Simulation summary

HSEsol gives Zn3Rb2TeS3 [No. 14] a volume of 26 Å³/atom. r²SCAN predicts that TiMg2SiO6 [No. 146] has a density of 3.87 g/cm³, an energy above competing phases of 85 meV/atom and a cohesive energy of 6.05 eV/atom.